| Formula | Space group | Case | Functional | Spin polarisation in the vicinity of the Fermi level [%] | Largest local magnetic moment (spin contribution) [μB] |
|---|---|---|---|---|---|
| Co2FeSi | Fm-3m | (110) surface, 6.0 Å film | DFT-PBE | -24.51 | 2.910 |